Simulation summary

GLLB-SC run on Cd6TiO8 [Fm-3m], under 2 GPa finished: calculated lowest direct bandgap = 1.500 eV